Computed values

Q: What does DFT-r2SCAN give for LiAgS [Cmme]?
A: The average volume of lithium atoms by Bader partitioning is 3.6 Å^3, the average volume of silver atoms by Bader partitioning is 22.8 Å^3 and the average volume of sulfur atoms by Bader partitioning is 30.7 Å^3.

Q: What does DFT-r2SCAN give for V2WOs [Fm-3m]?
A: The average volume of vanadium atoms by Bader partitioning is 9.2 Å^3, the average volume of tungsten atoms by Bader partitioning is 17.0 Å^3 and the average volume of osmium atoms by Bader partitioning is 20.3 Å^3.